When a (11-20) film of RuCu (about 8 Å thick, with Mn for the outermost Ru) is calculated with GGA-PBEsol, the electronic density of states near the Fermi level (within about 0.2 eV) is 0.960 states/eV per atom, the spin polarization around the Fermi energy is 24.45 % and the highest spin moment of any atom is 3.764 Bohr magnetons.